- InCl3 adsorbed on amorphous Al2O3 with 7.2 OH per nm², coverage 0.90 per nm², intact: r²SCAN+rVV10 (remark: one small patch, and a learned potential made the glass; the surface is metastable, as it has a lower form; a bond of the surface opens) shortest bond from adsorbate In to surface O 2.19 angstrom, shortest bond from adsorbate Cl to surface Al 2.31 angstrom, largest change in In-Cl bond length on adsorption 0.363 angstrom